First-principles data

Within DFT-LDA, KTaO3 with the perovskite structure ((110) film at -2% biaxial strain, space group Cmmm, pseudocubic axes a ≤ b, single domain at 0 K and fixed strain) (remark: the same calculation in r2SCAN+rVV10 missed its lab check; a very soft mode makes the permittivity uncertain normal to the film; functionals disagree on whether it's polar; the soft mode is very sensitive to the pseudopotentials) is found to have a mean static relative permittivity of 481, an out-of-plane static κ of 1110, a static k-value in the a direction of 700, a static dielectric constant along b of 700 and a zero-frequency relative permittivity for E ∥ c of 48.1. An ordered alloy with germanium at a site fraction x = 1/8 on the gallium sublattice of GaN (gallium nitride) (P6_3mc) (WZ structure, P3m1 Ga7GeN8 cell, charge state q = 0, tension ∥ [0001], other σij = 0) was studied in r²SCAN (remark: run without spin, though a magnetic state lies lower at the highest stress), where its interatomic distance of the most elongated Ge-N neighbor pair at 0% strain in tension equals 1.952 Å, its interatomic distance of the most elongated Ge-N neighbor pair at 1% strain in tension equals 1.967 Å, its interatomic distance of the most elongated Ge-N neighbor pair at 2.5% strain in tension equals 1.992 Å, its interatomic distance of the most elongated Ge-N neighbor pair at 5% strain in tension equals 2.044 Å, its interatomic distance of the most elongated Ge-N neighbor pair at 7.5% strain in tension equals 2.112 Å and its interatomic distance of the most elongated Ge-N neighbor pair at 10% strain in tension equals 2.201 Å. Within LAK on r²SCAN geometries, an O atom (bonded to 4 In; 3.42 Å from the defect) at interstitial H (charge -1; as a hydroxyl; nearest metals In at 2.5 Å, In at 2.7 Å, In at 2.9 Å, In at 2.9 Å and In at 3.1 Å) in In2O3 in the amorphous phase (remark: such values missed their lab check; a learned potential made the glass; the structure isn't a minimum in HSE06; it may ionize in a larger cell; metals trap two of the electrons, and in HSE06 such forms are almost never as stable as charge +1) is found to have a ¹⁷O quadrupole coupling C_Q (eQV_zz/h) of 1.87 MHz. OH⁻ cleavage of the Si-O bond in Si(GeH3)3-OH, a cluster model of SiGe, in aqueous solution (associative pathway, 3 additional explicit waters, etchant concentration 1 mol/L) was studied in PBE0-D3(BJ)/SMD//B3LYP-D4 (remark: this method missed its lab check), where its ΔG(separated reactants → reactant complex) at 25 °C equals -18.0 kJ/mol, its activation free energy ΔG‡ from the isolated reactants to TS1 at 25 °C (H transfer with formation of the Si-O bond) equals 39.1 kJ/mol, its Gibbs free energy of the intermediate (adduct) relative to the separated reactants at 25 °C equals 11.1 kJ/mol, its ΔG(TS2, Si–O cleavage + H transfer) vs. separated reactants at 25 °C equals 44.1 kJ/mol and its Gibbs energy ΔG of the post-reactive complex relative to the reactants at infinite separation (25 °C) equals -17.6 kJ/mol. the reaction CCN* → CN* + C* on Al/Co-terminated CoAl(110) was studied in harmonic transition-state theory on rev-vdW-DF2 (remark: this method missed its lab check on barriers), where its log₁₀(k_−1/s⁻¹), reverse step, per site with θ = 1 for each reacting adsorbate, T = 300 °C equals -2.7. Within r²SCAN+rVV10, ZrCl4 on the hydrogen-terminated diamond (111) surface (one H per top-layer C atom) (undissociated, 1.14 molecules/nm²) (remark: not checked against measurements) is found to have an E_ads (negative for stable adsorption) of -0.41 eV. Within DD-r²SCAN + one-dimensional multiphonon theory with HSE06 coupling, Os on Ti's site in rutile TiO2 (P42/mnm) (net spin 1 μB at charge -1 and 0 μB at charge -2) (remark: the spin is unsure; depends on the cell's size; other routes probably dominate; such values missed their lab check badly, and real capture can be far faster) is found to have a direct multiphonon electron capture cross-section at 300 K, charge state -1 of 1.2e-17 cm². Within r²SCAN, an O atom (bonded to 2 In and 1 Ga; 2.90 Å from the defect) at an O vacancy (charge 0; the missing O was bonded to 2 In and 1 Ga; nearest metals Ga at 1.5 Å, In at 1.6 Å, In at 2.3 Å, In at 3.2 Å and In at 3.5 Å) in amorphous oxide with a metal composition of In:Ga:Zn = 10:1:1 (remark: such values missed their lab check; a learned potential made the glass) is found to have a ¹⁷O quadrupole coupling C_Q (eQV_zz/h) of 5.02 MHz and an electric field gradient asymmetry parameter of 0.30. a bilayer of GaSe-type Ga2SSe (S-Ga-Ga-Se from the bottom) in AbbA BccB stacking (stacking sequence read from the bottom up, capital letters denote anions) was studied in rev-vdW-DF2 (remark: not checked against measurements), where its electrostatic potential jump from the vacuum below to the vacuum above equals 473.7 mV, its interlayer shear mode frequency in the rigid-layer approximation equals 14.8 cm^-1 and its ω_LBM (rigid layers) equals 26.9 cm^-1. The reaction O-H* + AsCl3 → O-AsCl2* + HCl (first ligand exchange) on hydroxylated HfO2(-111) of the monoclinic phase, with 2.3 terminal and 2.3 bridging OH groups per nm² (A_cell = 1.31 nm²) was studied in HSE06-D3(BJ)//r²SCAN+rVV10 (remark: r2SCAN+rVV10 missed its lab check on barriers; the reference surface relaxed to a lower form; the surface rearranged as it relaxed), where its activation energy from the adsorbed state equals 0.51 eV, its TS energy relative to isolated reactants equals -1.08 eV, its reverse barrier from the adsorbed products equals 0.24 eV and its effective barrier with desorption included (largest climb from any state to a later one along the reaction path) equals 0.71 eV. An O atom (bonded to 2 In and 2 Ga; 3.64 Å from the defect) at an O vacancy holding one H (charge -1; as H on metal; the missing O was bonded to 2 In and 1 Ga; nearest metals In at 2.0 Å, In at 2.1 Å, Ga at 2.1 Å, Zn at 2.7 Å and Zn at 3.2 Å) in amorphous In-Ga-Zn oxide (In:Ga:Zn = 2:1:1) was studied in r²SCAN (remark: not checked against measurements; a learned potential made the glass; it may ionize in a larger cell; metals trap two of the electrons, and in HSE06 such forms are almost never as stable as charge +1; without the cell's charged background, about 0.2 eV higher per unit of positive charge; with the core hole its sign may differ), where its O 1s XPS binding energy shift (initial-state approximation) referenced to the mean of all O sites in the defect-free film equals 0.82 eV and its initial-state O 1s core-level shift (CLS) from the same atom's binding energy in the pristine structure equals 0.00 eV. Within HSE06+D3(BJ), interstitial H near the interface of amorphous Al2O3 on SnO(001) (5.3 Å into SnO from interface 2, bonded to 1 O in charge state +1 and to 2 Sn in charge state -1) (remark: one site in one model) is found to have a total spin magnetization in charge state 0 of 1 μ_B, a d(H–Sn), shortest bond of the H atom, q = 0 of 1.962 Å, an IAO charge of the H atom, charge state 0 of -0.17 e and a max. Hirshfeld spin per atom (Sn, q = 0) of 0.19 μ_B. Within ωB97M-V/SMD//B3LYP-D4, the aqueous cleavage of the Si-O bond of Si(CH2Cl)(CH3)2-OSiH3 (a cluster model of a silylated oxide or low-k film) by OH⁻ (3 further explicit waters, etchant at 1 mol/L, associative path) (remark: this method missed its lab check; the change with temperature is unreliable) is found to have a Gibbs energy of activation at 80 °C taken as the largest increase from the reactants or any preceding minimum of 74.8 kJ/mol and a base-10 logarithm of the per-bond Eyring rate in s⁻¹ at 80 °C and an etchant concentration of 1 mol L⁻¹ of 1.8. Within r²SCAN molecular dynamics, a lattice Al atom given an initial recoil energy in AlN (aluminum nitride) (P6_3mc) (wurtzite phase, primary knock-on atom with 4 N nearest neighbors, 192-atom simulation cell, T = 0 K, initial velocity along [-0.73 1 -0.27 -0.28], 43° from the vector to a nearest neighbor, aimed 1.0 Å wide of the N atom 3.5 Å ahead, one 88.7 eV recoil event) is found to have an excess potential energy over the defect-free crystal at t = 3.13 fs of 6.38 eV, an excess potential energy over the defect-free crystal at t = 4.96 fs of 11.56 eV, an excess potential energy over the defect-free crystal at t = 7.36 fs of 15.89 eV, an excess potential energy over the defect-free crystal at t = 10.92 fs of 31.73 eV, an excess potential energy over the defect-free crystal at t = 16.32 fs of 33.14 eV and an excess potential energy over the defect-free crystal at t = 24.09 fs of 34.42 eV. Cr migration by the interstitial mechanism in NbC (Fm-3m) was studied in r²SCAN, where its net atomic charge of Cr from Bader analysis, lowest-energy state equals 0.81 e, its Cr magnetic moment in the lowest-energy configuration equals 0.7 μ_B, its ΔV_rel (ground state) equals 17.9 Å³, its nearest chromium-carbon separation in the lowest-energy state equals 1.92 Å and its nearest chromium-niobium separation in the lowest-energy state equals 2.33 Å. Within ωB97M-V/C-PCM//B3LYP-D4, Si–C bond breaking by F⁻ in aqueous solution for SiF3–CF3, a cluster model of an unexposed or plasma-treated low-k dielectric film (associative pathway, 3 additional explicit waters, etchant concentration 1 mol/L) (remark: this method missed its lab check) is found to have a Gibbs energy of activation at 25 °C taken as the largest increase from the reactants or any preceding minimum of 114.3 kJ/mol and a base-10 logarithm of the per-bond Eyring rate in s⁻¹ at 25 °C and an etchant concentration of 1 mol L⁻¹ of -7.2. Within r²SCAN+rVV10//rev-vdW-DF2, 1,3-CHD on Ru(0001) with 5.9 preadsorbed CH3 per nm² (1.02 nm² cell, chd: 1,3-cyclohexadiene) (remark: the same calculation in rev-vdW-DF2 missed its lab check on clean surfaces) is found to have an adsorption energy (negative values indicate binding) of -1.53 eV and an adsorption energy relative to that on the clean surface (positive = destabilized) of 1.35 eV. Within r²SCAN on HSE06 geometries, a pair made of hydrogen in an interstitial position and a lanthanum atom occupying a zirconium lattice site in ordered Hf0.5Zr0.5O2 (Pc) (polar orthorhombic phase, Hf and Zr in alternate (001) planes, charge -1, spin 1/2, about C1 symmetry, nucleus: H with 1 O at 0.97 Å, 1 Hf at 2.36 Å, 1 Zr at 2.43 Å and 1 La at 2.94 Å, part of the defect, 2.43 Å from the atom with the most spin) (remark: this charge is never the stable one) is found to have a ¹H isotropic hyperfine coupling constant of 4.74 MHz, an axial component b of the ¹H hyperfine tensor (with A∥ = a + 2b) of 2.14 MHz and an atomic spin population (Voronoi partitioning) of 0.005 electrons. Within HSE, Pca21-phase Hf0.5Zr0.5O2 doped with 12.5% La and 6.25% Ti (cation-site basis) and containing 3.12% compensating O vacancies (O-site basis) (relaxed lattice parameters and positions (zero stress), one Hf13Zr13La4Ti2O62 SQS, no configurational averaging) (remark: not checked against measurements) is found to have a calculated E_gap (counting any defect levels) of 4.5 eV. the second intermediate in the aqueous cleavage of the Si-Si bond of Si(SiH3)F2-SiH3 (a cluster model of silicon) by F⁻ (6 further explicit waters, etchant at 1 mol/L, associative path; at this point: with the bond broken and a new group on the center) was studied in B3LYP-D4/C-PCM, where its Si–Si_LG distance (LG: leaving group) equals 4.597 Å, its length of the new Si-O bond equals 1.720 Å and its angle between the newly formed bond and the leaving-group bond equals 67 degrees. a C dangling bond (backed by three C, a C on a Si site of the top layer) with added NH2 near the interface of SiO2 on the polar faces of 4H-SiC (model 4) (1.1 Å from the SiO2/4H-SiC(0001) Si-face interface (interface 1), on the 4H-SiC side) was studied in HSE (remark: one site in one model; its depth differs with its charge), where its total spin magnetization in charge state 0 equals 0.00 μ_B. interstitial O near the interface of amorphous La2O3 on amorphous SiO2 (3.2 Å into the amorphous La2O3 from interface 1, bonded to 4 La + 1 O at charge +2, bonded to 4 La at charge -2) was studied in HISS (remark: one site in one model; a metastable level in HSE06; includes a wider rearrangement of the stack; the defect moves or rebonds away from this site; not converged with the cell's size; the same calculation in HSE06 missed its lab check), where its defect level (+2/+1) above EV of a-La2O3 equals 2.64 eV and its defect level (+1/0) above EV of a-La2O3 equals 1.48 eV. Within LAK on r²SCAN geometries, a Zn atom (bonded to 4 O; 3.63 Å from the defect) at interstitial H (charge -1; as H on metal; nearest metals Zn at 1.6 Å, Zn at 1.7 Å, Zn at 2.4 Å, Zn at 2.5 Å and In at 3.1 Å) in amorphous In-Zn oxide (In:Zn = 1:5) (remark: such values missed their lab check; a learned potential made the glass; usually not the lowest form at this charge) is found to have a C_Q (e²qQ/h) of ⁶⁷Zn of -17.1 MHz. An In atom (bonded to 5 O at 2.12 to 2.23 Å) in amorphous InZnO_x (In/Zn = 2/1) (undefected host, quenched structure no. 6) was studied in r²SCAN with semicore states (remark: such values missed their lab check, which had only other elements; a learned potential made the glass), where its C_Q(¹¹⁵In) equals 146 MHz.